Crystal, Symmetry, Theory, Remark, Energy of mixing from RbVBr3 and RbVCl3 in the P63/mmc structure [meV/atom]
ordered RbVBr₀.₅Cl₂.₅, "Amm2, orthorhombic", WC, not the ground state; doubtful: it includes the strain energy of another functional's geometry, 2.760